DFT results

germanium-I, complex of a Bi substitutional and a S substitutional, at the measured lattice, charge -1 by DFT-r2SCAN (remark: such values missed their lab check; one k-point can split like atoms by about 0.3 eV) → initial-state Ge 2p core-level binding energy shift relative to the pristine crystal for an atom 2.5 Å from the defect center -0.78 eV, initial-state chemical shift of the Ge 2p binding energy with respect to the defect-free host, averaged over 2 atoms located 2.7 Å from the center of the defect 0.13 eV, initial-state Ge 2p core-level binding energy shift relative to the pristine crystal for an atom 3.7 Å from the defect center -0.37 eV, initial-state chemical shift of the Ge 2p binding energy with respect to the defect-free host, averaged over 2 atoms located 3.9 Å from the center of the defect -0.25 eV, initial-state chemical shift of the Ge 2p binding energy with respect to the defect-free host, averaged over 2 atoms located 4.0 Å from the center of the defect -0.13 eV, initial-state Ge 2p core-level binding energy shift relative to the pristine crystal for an atom 4.1 Å from the defect center -0.24 eV
zinc blende Si₀.₅Ge₀.₅, Os-for-Si substitution, an ordered alloy, charge 0 by DFT-r2SCAN (remark: such values missed their lab check; metastable, as the same atoms form a lower defect; one k-point can split like atoms by about 0.3 eV) → initial-state chemical shift of the Ge 2p binding energy with respect to the defect-free host, averaged over 4 atoms located 2.4 Å from the center of the defect -0.30 eV